Computed values

gaseous MnCp(CO)(NH3), name: ammine(carbonyl)(cyclopentadienyl)manganese
functional: r2SCAN-D4//ωB97X-D3(BJ)
remark: a ground state's spin is unsure
quintet–triplet electronic energy gap (E$_Q$ − E$_T$): 0.51 eV